DFT results

YScAgCu in P4mm by vdW-DF-cx (remark: doubtful: it includes the strain energy of another functional's geometry) -> E_f -0.28 eV per atom